Calculated properties

At the rev-vdW-DF2 level, H adatom on Rh(111) already carrying 6.0 NH species/nm² (simulation cell of 1.01 nm² in the surface plane) shows a shortest H–Rh bond length between adsorbate and surface of 1.84 Å.